Computed values

Q: What does one-shot HSE06 on r²SCAN+rVV10 orbitals and geometries give for an unsupported 6-cation-layer ZrO2 (001) slab cleaved from the antipolar Pbca phase (indexed in a 10.1 × 5.3 × 5.1 Å basis, double-sided H2O adsorption, 2 per side per 53 Å² cell) (remark: this method missed its lab check; sensitive to the arrangement of H; the k-mesh can miss a band edge)?
A: The ionisation energy (from the bulk band edge, mean of both faces) is 7.20 eV.

Q: What does r²SCAN+rVV10 give for substitutional ruthenium on the indium site in indium phosphide (InP)?
A: The Bader charge of the Ru atom (defect charge +1) is 0.26 e and the Bader charge of the Ru atom (defect charge 0) is 0.22 e.

Task: estimate the r²SCAN+rVV10//rev-vdW-DF2 result for the reaction Ir(C2H4)2* → Ir(C2H4)* + C2H4* on Si-terminated IrSi(011) (axes b < a < c) (remark: this method puts whole depositions too far uphill).
Answer: reaction energy (each species adsorbed separately) 0.13 eV

Q: What does PBEsol give for a pseudomorphic Ni monolayer on Cu(111) (remark: the added element's arrangement is assumed)?
A: The d-band centre of top-layer Ni relative to the Fermi level is -1.15 eV.

Q: What does ωB97M-V//r²SCAN+rVV10 give for SF6 adsorbed on a free monolayer of WSe2 (coverage 0.66 per nm², intact) (remark: not checked against measurements)?
A: The adsorption energy (negative if bound) is -0.24 eV.

Task: estimate the PBEsol ΔSCF on r²SCAN+rVV10 geometries result for a C atom (in C11H24HfN3; bonded to H, 2 C and Hf; one of 5 alike) of reacted HfCp(NMe2)3 (split into C9H17HfN2 (on O) and C2H7N (with H from the slab, with no bond to the surface)) on am-HfO2 with a surface OH concentration of 6.7 per nm² (θ = 0.84 nm⁻²) (remark: not checked against measurements; one small patch, and a learned potential made the glass; other products may be lower).
Answer: core-level C 1s binding-energy shift (relative to C bonded to H, 2 C and Hf in gaseous HfCp(NMe2)3) -1.69 eV

Q: What does HSE06 on r²SCAN geometries give for a Ga atom (bonded to 4 O; 3.35 Å from the defect) at an O vacancy (charge 0; the missing O was bonded to 3 Ga; nearest metals Ga at 1.4 Å, Ga at 1.6 Å, Ga at 2.3 Å, Ga at 3.4 Å and Zn at 3.4 Å) in amorphous ternary oxide containing gallium and zinc in a mole ratio of 2 to 1 (remark: such values missed their lab check; a learned potential made the glass)?
A: The quadrupole coupling C_Q of ⁷¹Ga is 18.7 MHz.

Task: estimate the LAK ΔSCF on r²SCAN geometries result for an In atom (neighbours O at 2.14, 2.14, 2.19, 2.31 and 2.38 Å; H at 1.81 Å; nearest metal Zn at 3.17 Å; 1.81 Å from the defect) at interstitial H (charge -1; as H on metal; nearest metals In at 1.8 Å, In at 2.0 Å, In at 3.3 Å, Zn at 3.4 Å and Ga at 3.4 Å) in amorphous InGaZnO4 of low density (5.53 g/cm³) (remark: not checked against measurements; a learned potential made the glass; usually not the lowest form at this charge; without the cell's charged background, about 0.2 eV higher per unit of positive charge).
Answer: core-level In 3d binding-energy shift (relative to its element's mean in the defect-free film) -0.15 eV

Q: What does rev-vdW-DF2 give for an adlayer of NH on the Al-terminated (110) surface of Al3Ti (slab cell with a surface area of 1.4 nm²)?
A: The mean Bader charge per adsorbate (12.9 per nm²) is -1.59 e.

Q: What does HSE06-D3(BJ)//r²SCAN+rVV10 give for the reaction O-H* + SiH3Me → O-SiH2Me* + H2 (first ligand exchange) on a-SiO2 surface with an areal OH density of 4.1 × 10¹⁴ cm⁻² (A_cell = 1.45 nm²) (remark: not checked against measurements; one patch of a glass that a learned potential made)?
A: The adsorption energy before reaction (negative if bound) is -0.59 eV, the reaction energy (from the separated reactants to the separated products) is -1.05 eV, the reaction energy (from the separated reactants to the separated products, at the best site found) is -1.17 eV, the reaction energy (from the separated reactants to the adsorbed products, before desorption) is -1.12 eV and the desorption energy of the gaseous product is 0.06 eV.

Q: What does PBEsol give for Cl substituting for W in an off-center position in tungsten disilicide (WSi2) (space group I4/mmm) (remark: not checked against measurements)?
A: The formation energy relative to that of Cl's most stable site (extreme W-rich limit, where a native defect costs no energy) is 5.66 eV, the formation energy relative to that of Cl's most stable site (extreme Si-rich limit, where a native defect costs no energy) is 0.00 eV and the formation energy relative to that of Cl's most stable site (chemical potentials midway between their two extremes) is 1.72 eV.

Task: estimate the r²SCAN+rVV10//rev-vdW-DF2 result for the splitting of an adsorbed C2H4 molecule into 2 CH2 adspecies on Co(0001) (remark: the same calculation in rev-vdW-DF2 missed its lab check).
Answer: activation barrier from the adsorbed reactant 0.99 eV and energy of the transition state relative to the gas-phase reactant -0.34 eV